Calculated properties

crystal	space group	functional	remark	ΔH_mix relative to Mg2Cd6S3Se5 (Cm) and Zn2Cd6S3Se5 (Cm) [meV/atom]
Cd6ZnMgS3Se5	#8	hybrid DFT (HSE06)	doubtful: it includes the strain energy of another functional's geometry	-0.395